Ge2 Nb2 W1 [P4/mbm] by revTPSS (remark: doubtful: it includes the strain energy of another functional's geometry) => formation energy -0.31 eV per atom
Ge3 Pb5 [Fmm2] by OFR2 (remark: doubtful: it includes the strain energy of another functional's geometry) => formation energy 0.25 eV per atom
Co7 Ge8 Ir1 [R3] by SevenNet-0 (machine-learned potential) => formation energy -0.24 eV per atom
As1 O8 Sb1 Sr1 Zr1 [Cm] by r2SCAN+rVV10 => formation energy -2.33 eV per atom
V6CrOs5 [Immm] by PET-OMat-S (machine-learned potential) => formation energy -0.28 eV per atom
Al1 Ca1 Cu1 Zn1 [R3m] by DFT-PBEsol => formation energy -0.24 eV per atom
Ag5 Au1 Sn2 [Amm2] by DFT-HSE06 => formation energy 0.01 eV per atom
Ca2 Rh1 [I4/mcm] by OFR2 (remark: doubtful: it includes the strain energy of another functional's geometry) => formation energy -0.28 eV per atom
Hg4 S3 Te1 [Pmn2₁] by DFT-PBEsol => formation energy -0.20 eV per atom
Ge2 Mn6 P1 [P6̄2m] by DFT-r2SCAN => formation energy -0.35 eV per atom
Al1 In2 N4 Sc1 [R3m] by WC (remark: doubtful: it includes the strain energy of another functional's geometry) => formation energy -0.88 eV per atom
Se7 Ta1 Te1 Zr3 [Cm] by MS-B86bl (remark: doubtful: it includes the strain energy of another functional's geometry) => formation energy -1.10 eV per atom